According to DFT (r2SCAN), a V_{P}-H_{i} pair in zinc blende gallium phosphide (charge -1, Cs symmetry, atom: the defect's H, with 1 Ga as neighbours) has a largest wavenumber from the one-atom partial Hessian (rest of the lattice frozen) of 1571 1/cm, a middle principal Einstein frequency of the atom with the rest of the lattice held fixed of 590 1/cm and an Einstein-oscillator wavenumber ν̃_E for one atom vibrating along its axis of smallest force constant in an otherwise rigid lattice of 510 1/cm.
According to DFT (r2SCAN), P trapped at a vacancy of Al in RhAl in Pm-3m (P next to 8 Rh and 6 Al) has a net Bader charge of phosphorus of -0.16 e and a phosphorus atomic volume V from Bader partitioning of 12.7 Å3.
According to RPBE//rev-vdW-DF2, the dissociation step Rh(CH2CHCH2)(CO)2(ad) → Rh(CH2CHCH2)(CO)(ad) + CO(ad) on Rh(111) precovered with 7.9 × 10¹⁴ CO/cm² (supercell area of 1.01 nm²) has an energy of the activated complex relative to the reactant in the gas phase of 0.94 eV and a transition-state energy relative to that on the clean surface, both referenced to the gas phase of 2.35 eV.
At the DFT (r2SCAN) level, an O atom (bonded to 2 In and 2 Zn at 1.98 to 2.15 Å) in amorphous InZnO_x (In/Zn = 1/2) (melt-quench model no. 6, without defects) (remark: such values missed their lab check; a learned potential made the glass; the sign means little, as η is near 1) shows a C_Q (e²qQ/h) of ¹⁷O of 1.82 MHz and an electric field gradient asymmetry parameter of 0.99.
At the rev-vdW-DF2//r2SCAN+rVV10 level, the reaction Hf(C2H5)2* + 2 F* → Hf vacancy + HfF2(C2H5)2(g) at a top Hf atom (originally bonded to 6 F) on non-crystalline HfOF2 (1.39 nm² supercell) (remark: not checked against measurements; one site of one small amorphous model) shows an etch product desorption energy of 2.31 eV.
According to DFT (LDA), a perovskite SrTiO3/SrZrO3 (001) superlattice (stacking 3/1, all stresses relaxed, Pc structure, pc axes, a no longer than b) (remark: not checked against measurements; the cell is polar, so this may be a frozen ferroelectric's response; its symmetry isn't settled; omits the quantum motion that keeps real SrTiO3 non-polar) has a polarization estimated from nominal ionic charges of 10.6 μC/cm2.
At the RPBE-D3//r2SCAN+rVV10 level, adsorbed Co(CO)3(NO) on a bare monoclinic HfO2 (-111) surface (not dissociated, surface concentration 0.76E14 cm-2) (remark: not checked against measurements) shows an adsorption energy, defined as E(adsorbate/surface) − E(surface) − E(free adsorbate) of -0.58 eV.
At the DFT (r2SCAN) level, an O atom (bonded to 3 In and 1 Ga at 2.08 to 2.24 Å) in non-crystalline In–Ga–Zn oxide with [In]:[Ga]:[Zn] = 3:2:1 (melt-quench model no. 8, without defects) (remark: such values missed their lab check; a learned potential made the glass; the sign means little, as η is near 1) shows a C_Q (e²qQ/h) of ¹⁷O of -2.41 MHz and an electric field gradient asymmetry parameter of 0.98.